First-principles data

W2SnSe6 in C2/m, #12 by r²SCAN+rVV10 → VRH shear modulus G 24.40 GPa, Hill Young's modulus EH 60.56 GPa, Poisson's ratio (Hill) 0.241
Cu2CdSiO3Se in Cm by PBEsol → Debye temperature from elastic constants 306.6 K
Mg3ZnO4 in Pmmm, at 16 GPa by r2SCAN → volume 8.7 A^3/atom
Nb2Ta3HfC6 in P3m1, #156 by r2SCAN → phonon resistivity ρph perpendicular to c at T = 300 K 28.38 micro-ohm cm, phonon-limited resistivity along the c axis at 300 K 34.17 micro-ohm cm, electron-phonon coupling parameter 0.853, electron mean free path at 300 K 3.606 nm
Au2Nb in P6/mmm, #191, under 8 GPa by LDA (remark: without LO-TO splitting) → ω_max(Γ) 206 cm^-1
In2ScYN4 in C2/m, #12 by N12-SX → calculated band-gap energy 2.98 eV
Fe3VZr2 in R-3m, #166, under 12 GPa by r2SCAN (remark: doubtful) → lowest zone-center optical phonon frequency (negative if imaginary) 169.0 cm^-1
Ni2CoCa2 in C2/m, #12 by PBEsol (remark: not the ground state) → D(E) averaged from about 0.4 eV below to about 0.4 eV above EF 1.055 states/eV per atom, VRH shear modulus G 37.68 GPa, Hill Young's modulus EH 96.75 GPa, highest Γ-point phonon frequency of the simulation cell 268.7 cm^-1, max. atomic spin moment ms 1.032 μB, Poisson's ratio (Hill) 0.284